Calculated properties

| compound | space group | case | method | remark | result |
|---|---|---|---|---|---|
| cubic In2Ca6O | Fm-3m, cubic | interstitial O (O_i) diffusion, path: the easiest | r2SCAN on a learned potential's paths | - | activation barrier for hopping 2.63 eV |
| diamond-cubic Si | - | interstitial Zr (Zr_i) diffusion, +1 charge state, unpaired electrons: 3 | RPA+ on HSE06's orbitals | If the spin changes on the way, to 1 unpaired electrons, the barrier in r2SCAN could be as low as 2.15 eV; If the spin changes on the way, to 1 unpaired electrons, the barrier in HSE06 could be as low as 2.20 eV; HSE06's own value at that k-point differs by 0.31 eV from that with the cell's usual sampling, so the defect's levels disperse or its state differs; The program warned of gap_may_close | migration energy barrier for 3D percolation 2.66 eV |
| rock-salt MgO | - | interstitial Zn (Zn_i) diffusion, neutral | r2SCAN | - | migration energy (Em) for three-dimensional transport 0.87 eV |
| 4H-SiC | - | interstitial As (As_i) diffusion, +1 charge state, unpaired electrons: 2 | HSE06 | If the spin changes on the way, to 0 unpaired electrons, the barrier in HSE06 could be as low as 3.06 eV; this method missed its lab check | Em in the (0 0 1) plane 3.19 eV |
| rutile TiO2 | - | diffusion of the F_O-V_O complex, +3 charge state | r2SCAN | The guest and the vacancy have formal charges of one sign, so they may repel, and be kept together only by the definition | migration energy (Em) for three-dimensional transport 1.29 eV; highest saddle-point energy for solute jumps 0.91 eV |
| wurtzite AlN | - | interstitial Ru (Ru_i) diffusion, +2 charge state | r2SCAN | - | Em in the (0 0 1) plane 3.28 eV; upper bound to the energy barrier for migration in three dimensions 3.80 eV |
| diamond-cubic C | - | interstitial Na (Na_i) diffusion, +1 charge state | RPA+ on r2SCAN's orbitals | - | migration energy barrier for 3D percolation 2.11 eV |
| bulk 2H-MoS2 | - | interstitial C (C_i) diffusion, neutral | r2SCAN | this method missed its lab check | Em in the (0 0 1) plane 2.16 eV |